melt-quenched amorphous B-Si-Ba-O-N (cation ratio B:Si:Ba = 40:33:27, N/(N+O) = 0.06) / r2SCAN+rVV10 (remark: a learned potential made the glass) / mean nearest-neighbour bond distance: 2.120 Å / per-atom formation energy: -2.810 eV/atom
melt-quenched amorphous Si-Sr-B-O-N (cation ratio Si:Sr:B = 63:24:13, N/(N+O) = 0.55) / r2SCAN+rVV10 (remark: a learned potential made the glass) / mean nearest-neighbour bond distance: 2.033 Å / per-atom formation energy: -1.959 eV/atom